Simulation summary

crystal	system	theory	remark	result
hydroxylated α-Al₂O₃(0001) (15.3 bridging OH/nm²)	band of the Al-O stretch of OH bonded to two Al (mixed with the motion of the slab's own bonds; 3 modes per cell) at the reacting site after the step O-H* + HfCl4 → O-HfCl3* + HCl, slab model with a cell area of 1.4 nm²	rev-vdW-DF2	such values missed their lab check in r2SCAN+rVV10; the product may have lower forms; less sure, as it couples to atoms that were held	intensity-weighted mean harmonic frequency 683 1/cm
dissociative attachment of a free electron to HfH₂F₂ (gas phase, products HfH₂F⁻ and F)	-	PBE0-D3(BJ)//ωB97X-D3(BJ)	not checked against measurements	thermochemical onset at 0 K 6.54 eV